{"compound": "FeSb₂O₆ (100) surface", "space_group": "P4₂/mnm", "system": "7.0 Å film", "method": "DFT (r2SCAN)", "net magnetic moment μ [μB per atom]": 0.5}
{"compound": "GaAl₂As₃ (010) surface", "space_group": "Pmn2₁", "system": "12.1 Å film", "method": "MS2", "remark": "doubtful: it includes the strain energy of another functional's geometry", "surface energy per unit area [J m⁻²]": 0.9}
{"compound": "Ga4Al2N5P", "space_group": "Cm", "system": "neutral N vacancy (site 4 of 5), 36-atom cell", "method": "DFT (r2SCAN)", "average outward displacement of the defect's nearest neighbors [angstrom]": 0.036, "maximum host-atom displacement Δr_max [angstrom]": 0.341}
{"compound": "zinc-blende GaSb", "space_group": "F-43m", "system": "Pt substituting for Ga, 1 in 16", "method": "DFT (r2SCAN)", "remark": "doubtful", "ΔE_sub [eV]": 0.6}